Calculated properties

| Crystal | Space group | Method | Remark | Magnetic moment per atom [μB per atom] |
|---|---|---|---|---|
| CaPd6Ag | P63/mmc, #194 | r²SCAN | - | 0.0 |
| AgCd2InS4 | Pmn21, #31 | r2SCAN+rVV10 | - | 0.0 |
| CdBeS2 | P41212 | r2SCAN+rVV10 | - | 0.0 |
| CsCu5AuP2 | P4/mmm, #123 | r²SCAN | - | 0.0 |
| La2MgHfO6 | P21/c, #14 | HSE06 | - | 0.0 |
| vanadium pentoxide (V2O5) | P42/m, #84 | r2SCAN+D4 | - | 0.0 |
| Cd2SbBr2 | P21/c, #14 | r2SCAN+D4 | - | 0.0 |
| Cs5La2Th10Ga30 | P6/mmm | r2SCAN+rVV10 | - | 0.0 |
| TbLu3Br6 | P2/m, #10 | r2SCAN+rVV10 | 4f moments left out | 0.0 |
| GeSi5N8 | Pm | r²SCAN | - | 0.0 |
| Mn3Si | P42/n | r²SCAN | - | 0.0 |
| Rh2O3(II)-type chromia | - | r²SCAN | - | 0.0 |
| Al2TaVN4 | Pmmn, #59 | r²SCAN | - | 0.0 |
| Sc2Zr8O19 | P-4m2, #115 | r2SCAN+rVV10 | - | 0.0 |
| MgSb6 | P-31m, #162 | r2SCAN+rVV10 | - | 0.0 |
| Ag7CuMnGa7O8S8 | P1, #1 | r²SCAN | - | 0.0 |
| Ca3Cd2As2Se2 | R-3m, #166 | r²SCAN | - | 0.0 |
| LiTl4F5 | I4/m, #87 | r²SCAN | - | 0.0 |
| CaZr3N4 | Pm-3m | r2SCAN+rVV10 | - | 0.0 |
| ScVO4 | P-1 | r²SCAN | - | 0.0 |
| barium titanate (BaTiO3) | Pnma, #62 | r²SCAN | - | 0.0 |
| Cu3Si4O10(OH)2 | P-1 | r2SCAN+U+rVV10 | the magnetic order is undecided | 0.0 |
| YBiO4 | P2/c, #13 | r²SCAN | - | 0.0 |
| HfZr2Ge | P42/n, #86 | PBEsol | - | 0.0 |
| CsLa2Ir2Si7 | Cmcm, #63 | PBEsol | - | 0.0 |
| ScTaFe4 | P-6m2, #187 | r²SCAN | - | 1.2 |
| CoOs3Si6 | P-4c2, #116 | r²SCAN | - | 0.1 |
| La47MgNi15O | Cm, #8 | r²SCAN | the magnetic order is undecided | 0.0 |
| ScIn(BO3)2 | R-3 | r²SCAN | - | 0.0 |
| B6O | R-3m | r²SCAN | - | 0.0 |
| LaNb3O9 | Pna21, #33 | PBEsol | - | 0.0 |
| CuZr2O5 | P21/c, #14 | r2SCAN+U+rVV10 | - | 0.0 |